First-principles data

We ran SevenNet-l3i5 (machine-learned potential) on Fe<sub>5</sub>Co<sub>2</sub>Pt<sub>2</sub>Ni (space group P4mm, #99) (+1.2% biaxial strain in the (100) plane) and found that its energy relative to the unstrained cell is 1.849 meV/atom and its mean in-plane stress, positive in tension is 2.097 GPa.